Within DD-PBE0 on HSE06 geometries, a vacancy of Ga next to interstitial H in wurtzite GaN (space group P63mc) (charge -1, spin 1/2, about C1 symmetry, nucleus: Ga with 4 N at 1.92 to 1.95 Å, 1.94 Å from the atom with the most spin) (remark: the sign means little, as η is near 1) is found to have a quadrupole coupling eQVzz/h of ⁶⁹Ga of 10.6 MHz. Within B2GP-PLYP-D3(BJ)//ωB97X-D3(BJ), the gas-phase EI fragmentation Rh(CO) + e⁻ → [CO]⁺ + Rh + 2e⁻ (remark: not checked against measurements; a ground state's spin is unsure; an atom's spin-orbit lowering may be too small) is found to have a thermochemical threshold energy at 0 K of 16.37 eV. wurtzite-phase AlN in which 2.08% vacancies on the cation sublattice are compensated by 2.08% vacancies on the nitrogen sublattice (stress-free, Al47N47 cell, uniform polarization reversal through the layered hexagonal structure) was studied in r2SCAN+rVV10, where its spontaneous polarization (half the charge switched along c) equals 126.7 μC/cm², its mean travel of the anions relative to the cations equals 1.134 Å and its effective charge of an anion over its travel equals -2.98 e. Mo(ads) on Mo(110) (O precoverage: 8.0 atoms per nm²) (1.12 nm² cell) was studied in optB88-vdW//rev-vdW-DF2 (remark: the same calculation in rev-vdW-DF2 missed its lab check on clean surfaces), where its formation energy (against Mo(s)) equals 1.80 eV and its change in adsorption energy from the clean surface (positive if weaker) equals 0.78 eV. Within DFT (r2SCAN), Ce:Hf0.25Zr0.75O2 in the non-polar Pbcn phase, 3.12% Ce on cation sites (stress-free, one quasi-random Zr24Hf7CeO64 cell) (remark: not checked against measurements) is found to have a theoretical band gap (counting any defect levels) of 2.5 eV. scandium monosilicide (ScSi) (space group Cmcm, No. 63) (0.2 at.% excess Sc) was studied in PBEsol + transition-state theory with r2SCAN vibrations (remark: the same calculation in r2SCAN missed its lab check on diffusion in compounds; a lower path may exist), where its Arrhenius activation energy at 300 °C of the net-transport (not tracer) diffusivity of whole formula units (along b) equals 4.62 eV, its log10 of the net-transport (not tracer) diffusivity of whole formula units in cm²/s at 100 °C (along b) equals -63.0, its log10 of the net-transport (not tracer) diffusivity of whole formula units in cm²/s at 300 °C (along b) equals -41.2 and its log10 of the net-transport (not tracer) diffusivity of whole formula units in cm²/s at 400 °C (along b) equals -35.2. Within rev-vdW-DF2, the band of the bend of SiH bonded to three Si (4 modes per cell) at the reacting site after the step Si-H* + SiMe3(NMe2) → Si-SiMe3* + HNMe2 on Si(110) slab with a single H atom adsorbed on every top-layer atom (1.3 nm² cell) (remark: not checked against measurements; the product may have lower forms) is found to have an infrared intensity (per cell, field normal to the surface) of 1.9 km/mol. Zn migration by the vacancy mechanism in Al3Sc (space group Pm-3m) (on Al's site, paired with a vacancy of Al) was studied in DFT (r2SCAN), where its Bader charge of Zn (in the lowest state) equals -0.78 e, its magnetic moment of Zn (in the lowest state) equals 0.0 μB, its relaxation volume (in the lowest state) equals -1.9 Å³, its shortest Zn-Al distance (in the lowest state) equals 2.85 Å and its shortest Zn-Sc distance (in the lowest state) equals 2.90 Å. Within rev-vdW-DF2, Co(CH3C(CH2)CH3)(tmeda)Cl adsorbed on Al/Co-terminated CoAl(110) (tmeda: tetramethylethylenediamine) (remark: a bond is so stretched that an adsorbate may be little more than its pieces) is found to have a shortest bond from adsorbate Cl to surface Co of 2.32 Å, a shortest bond from adsorbate Cl to surface Al of 2.79 Å, a longest Co-C bond length within the adsorbate of 2.00 Å, a C-H bond length within the adsorbate of 1.20 Å, a longest C-C bond length within the adsorbate of 1.53 Å and a longest C-N bond length within the adsorbate of 1.49 Å. Within DFT (r2SCAN), tetragonal (P42/nmc) Hf0.5Zr0.5O2 with Mn on 6.25% of the cation sites and compensating vacancies on 3.12% of the O sites (stress-free, one quasi-random Hf15Zr15Mn2O62 cell) (remark: the same calculation in r2SCAN+rVV10 missed its lab check) is found to have an energy relative to the polar Pca21 phase of 16.5 meV per formula unit. Within harmonic transition-state theory on RPBE//rev-vdW-DF2, the elementary step SiCl2* → SiCl* + Cl* on the Si termination of C54-TiSi2(111) at 17.6 nm⁻² Si precoverage (1.36 nm² cell) (remark: the surface itself rearranges; the layer rearranges into a lower form than its reference; the layer has a lower arrangement that the search missed; the search may have missed a lower arrangement of the layer) is found to have a log10 of the forward rate constant in s⁻¹ (200 °C) of 2.7, a log10 of the forward rate constant in s⁻¹ (300 °C) of 4.5 and a log10 of the forward rate constant in s⁻¹ (400 °C) of 5.7. Within r2SCAN+rVV10, the 180° domain wall on (010) in polar orthorhombic (Pca21) Hf0.5Zr0.5O2 (with the tetragonal pattern reversed and the polar layers shifted by half a cell, cations ordered in planes that alternate along a) (remark: not checked against measurements) is found to have a theoretical band gap (of a single domain, on the supercell's k-mesh) of 4.6 eV, a theoretical band gap (with the walls, on the supercell's k-mesh) of 3.9 eV, a valence band edge relative to a single domain's of 0.45 eV and a conduction band edge relative to a single domain's of -0.25 eV. Within r2SCAN+rVV10, an unsupported (110) nanosheet comprising 16 cationic layers of orthorhombic Pca21-HfO2 (polar axis c, bare) (remark: not checked against measurements) is found to have an effective coordination number in cation layer 1 (counted from the surface, mean of both faces) of 5.3, an effective coordination number in cation layer 2 (counted from the surface, mean of both faces) of 6.7, an effective coordination number in cation layer 3 (counted from the surface, mean of both faces) of 6.9, an effective coordination number in cation layer 4 (counted from the surface, mean of both faces) of 6.8, an effective coordination number in cation layer 5 (counted from the surface, mean of both faces) of 6.8 and an effective coordination number in cation layer 6 (counted from the surface, mean of both faces) of 6.8. the substitution of C3H4N2 for H2O in aqueous [Pt(H2O)4]²⁺ to form [Pt(C3H4N2)(H2O)3]²⁺ (ligand, in any protonation state: imidazole) was studied in DLPNO-CCSD(T)/CBS//B3LYP-D4 plus ωB97M-V/SMD solvation with no outer waters (remark: the same calculation in ωB97M-V/SMD missed its lab check; the method's mean absolute error on like measurements is 9.5 log units), where its log10 of the binding constant at 25 °C equals 16.6. Within HSE06 (partly with r2SCAN force constants) + T-matrix and Boltzmann transport, the La(Zn) defect in indium gallium zinc oxide (ZnInGaO4) (space group R3m, No. 160) (ordered model, charge +1, no free-carrier scattering, 1e20 defects/cm³) (remark: the same calculation in r2SCAN missed its lab check on dopants that give free carriers; the defect's scattering is probably a little low; the real, disordered material conducts heat much less well) is found to have a lattice thermal conductivity at 300 K (perpendicular to c) of 16.8 W/(m K) and a lattice thermal conductivity at 300 K (along c) of 12.0 W/(m K). Within harmonic transition-state theory on optB88-vdW//rev-vdW-DF2, the reaction Al(C2H5)* → Al* + C2H5* on Al-terminated Al3Ta(110) (remark: the same calculation in rev-vdW-DF2 missed its lab check on barriers) is found to have a log10 of the forward rate constant in s⁻¹ (200 °C) of 6.7, a log10 of the forward rate constant in s⁻¹ (300 °C) of 7.7, a log10 of the forward rate constant in s⁻¹ (400 °C) of 8.4 and a log10 of the backward rate constant in s⁻¹ (300 °C, per site at unit coverages) of 6.5. GaN (wurtzite), Zn content 12.5% and Zr content 12.5% of cation sites (stress-free, one quasi-random Ga36Zn6Zr6N48 cell) was studied in DFT (r2SCAN) (remark: not checked against measurements), where its longitudinal sound speed along c at open circuit equals 7.11 km/s. Within transition-state theory on optB88-vdW//r2SCAN+rVV10, tetraisopropoxohafnium adsorbed on methylated amorphous SiO2 with 2.8 Si-CH3/nm² and 1.4 OH/nm² (model of SiOCH) (1.45 nm² cell) (remark: not checked against measurements; one patch of a glass that a learned potential made; the slab may have a lower form) is found to have a Arrhenius activation energy of molecular desorption (250 °C) of 1.54 eV, a log10 of the rate constant of molecular desorption in s⁻¹ (150 °C) of 3.6, a log10 of the rate constant of molecular desorption in s⁻¹ (250 °C) of 7.1, a log10 of the rate constant of molecular desorption in s⁻¹ (350 °C) of 9.5 and a log10 of the rate constant of molecular desorption in s⁻¹ (450 °C) of 11.2. Within PBE0-D3(BJ)//ωB97X-D3(BJ), the reactant complex of the gas-phase ligand exchange Ru(EtCp)(dmpd) + Al(CH3)3 → Ru(dmpd)(CH3) + Al(EtCp)(CH3)2 (singlet; dmpd: 2,4-dimethylpentadienyl) (remark: not checked against measurements) is found to have an enthalpy at 298 K relative to the separated reactants of -50.3 kJ/mol. An In atom (bonded to 5 O; 3.24 Å from the defect) at interstitial H (charge -1; as H on metal; nearest metals In at 1.8 Å, Zn at 2.3 Å, Zn at 2.6 Å, Zn at 2.7 Å and In at 3.2 Å) in non-crystalline In-Zn oxide of metal composition In:Zn = 1:1 was studied in DFT (r2SCAN) (remark: not checked against measurements; a learned potential made the glass; usually not the lowest form at this charge; without the cell's charged background, about 0.2 eV higher per unit of positive charge; with the core hole its sign may differ), where its initial-state In 1s binding-energy shift (relative to its element's mean in the defect-free film) equals 0.30 eV and its initial-state In 1s binding-energy shift (relative to the same atom without the defect) equals -0.03 eV. Within DFT (r2SCAN), vacancy-mediated migration of Ag in tantalum disilicide (TaSi2) (space group P6_222, No. 180) (on Si's site, paired with a vacancy of Si) is found to have a Bader charge of Ag (in the lowest state) of -0.44 e, a magnetic moment of Ag (in the lowest state) of 0.0 μB, a relaxation volume (in the lowest state) of 5.1 Å³, a shortest Ag-Si distance (in the lowest state) of 2.64 Å and a shortest Ag-Ta distance (in the lowest state) of 2.68 Å. Within r2SCAN+rVV10, the reaction Si-O + H2O → Si-OH + H-O of one molecule with one Si-O bond in SiOCN glass (H atomic fraction 11%, model stoichiometry Si40O40N18C10H14) (at one 1.66 Å bond picked as typical, with the attacked Si bonded to 2 O, 1 N and 1 C, and the leaving O to 2 Si at an angle of 120° to the bond, in the product) (remark: the glass is a bond-switching model; the attacked bond doesn't fully break) is found to have a Bader charge of the attacked Si of 3.11 e, a Bader charge of the leaving O of -1.50 e, a Bader charge of the molecule's O of -1.45 e and a Bader charge of the transferred H of 0.66 e. Within optB88-vdW//r2SCAN+rVV10, the reaction [C5H14NSi]* + Hf(MeCp)2Me(OMe) → Me* + [C5H14NSi]Hf(MeCp)2(OMe)* (Hf(MeCp)2Me(OMe) = methoxo(methyl)bis(methylcyclopentadienyl)hafnium) at a full inhibitor layer of (dimethylamino)trimethylsilane (bound by SiMe3(NMe2) → SiC5H14N* + ½ H2; 1.9 per nm²) on clean Ru(0001) surface (1.57 nm² cell) (remark: not checked against measurements) is found to have a reaction energy (from the separated reactants to the adsorbed products) of 0.07 eV. Within PBE0-D3(BJ), the gas-phase reaction W(vtms)(CO)5 → W(vtms)(CO)4 + CO (vtms: vinyltrimethylsilane) (remark: this method missed its lab check) is found to have a bond dissociation enthalpy at 298 K of 142.1 kJ/mol and a reaction entropy at 298 K and 1 bar of 148 J/(mol K). Within B2GP-PLYP-D3(BJ)//ωB97X-D3(BJ), the dissociative (e,2e) reaction of gas-phase FeCl(CO)3 leading to neutral Fe(CO)3 and the Cl⁺ ion (remark: not checked against measurements; a ground state's spin is unsure; spin-contaminated) is found to have a thermochemical threshold energy at 0 K of 16.44 eV. the cyclic adsorbate cyclo[C(CH2CH3)CH2CH2CHCH] on a Rh(211) slab was studied in r2SCAN+rVV10//rev-vdW-DF2 (remark: the same calculation in rev-vdW-DF2 missed its lab check; the slab's lower magnetic state isn't used), where its formation energy (against CH4(g) and H2(g)) equals 4.52 eV. Si-O bond cleavage in Si(OH)3-OH by HF2⁻ in aqueous solution (no further explicit waters, etchant at 1 mol/L, associative path) was studied in PBE0-D3(BJ)/SMD//B3LYP-D4 (remark: this method missed its lab check; the change with temperature is unreliable; with so few waters the separated reactants lie too high, so the etchant seems too reactive), where its log10 of the Eyring rate per bond in s⁻¹ (80 °C, 1 mol/L of etchant) equals 6.1. the gas-phase dissociative electron attachment e⁻ + AsH(vinyl) → As(vinyl) + H⁻ was studied in CCSD(T)//ωB97X-D3(BJ) (remark: not checked against measurements), where its thermochemical threshold energy at 0 K equals 2.17 eV. InP (F-43m) with Te replacing 3.12% of the P atoms (6.1×10²⁰ cm⁻³) (periodic array of neutral dopants, at the undoped r2SCAN+rVV10 lattice) was studied in DFT (r2SCAN) (remark: not checked against measurements; rough, as the carriers share unlike valleys), where its mean linear lattice strain if the cell were freed equals 0.523 %, its linear lattice strain per dopant density equals 8.53 Å³ and its theoretical change in the band gap from the dopants' lattice strain alone equals -0.092 eV. an O vacancy in amorphous In2O3 (180-atom sample no. 4) was studied in hybrid DFT (HSE06) (remark: a learned potential made the glass; not checked against measurements; the RPA puts such levels lower in energy; corrected for the glass's own relaxation), where its transition level below conduction band (+2/0, between each charge's most stable site) equals -0.73 eV. Within ωB97M-V//ωB97X-D3(BJ), the gas-phase ion-pair formation e⁻ + Rh(MeCp)(C2H4)2 → Rh(MeCp)(C2H4)⁻ + C2H4⁺ + e⁻ (remark: not checked against measurements) is found to have a thermochemical threshold energy at 0 K of 10.83 eV. The reaction [C2H3O2]* + MoO2Br2 → Br* + [C2H3O2]MoO2Br at a full inhibitor layer of acetic acid (bound by AcOH + NH2* → C2H3O2* + NH3; 4.3 per nm²), less one molecule per cell, on a-Si3N4 with 4.3 NH2/nm² and 4.3 NH/nm² (1.16 nm² cell, gas at 10 Pa) was studied in transition-state theory on rev-vdW-DF2//r2SCAN+rVV10 (remark: not checked against measurements; from a constrained structure, not a true saddle; its edge-sharing tetrahedra may be unusually reactive; one patch of a glass that a learned potential made; the slab has a lower form; with estimated vibrations), where its log10 of the net rate per site in s⁻¹, ignoring competing reactions (250 °C) equals -9.6, its log10 of the net rate per site in s⁻¹, ignoring competing reactions (400 °C) equals -7.6 and its log10 of the net rate per site in s⁻¹, ignoring competing reactions (550 °C) equals -6.4.